Calculated properties

Formula & Symmetry & Case & Method & Remark & Result \\
\hline
Zr2Ta2WC5 & C2/m & (100) surface, 4.6 Å film & hybrid DFT (HSE06) & doubtful: it includes the strain energy of another functional's geometry & surface formation energy 3.82 J m-2 \\
ZrPd$_{6}$Ga & P4/mmm, No. 123 & substitutional In impurity at the Pd site (In$_{\mathrm{Pd}}$) (next to 2 Ga, 8 Pd and 2 Zr), substitution level 1/24 & DFT (PBEsol) & doubtful & substitution energy -0.04 eV \\